CoPdNi2 (space group P-6m2), substitutional zinc impurity at the palladium site, site fraction 1/9 by r2SCAN+rVV10 (remark: doubtful: it includes the strain energy of another functional's geometry) → substitution energy E_sub -1.07 eV
ordered In0.5Al0.5P (space group Cm), neutral indium-site vacancy (site 3 of 3), calculated in a cell of 36 atoms by r2SCAN → average outward breathing displacement of the defect's nearest neighbours -0.813 Å, largest displacement of a host atom 2.370 Å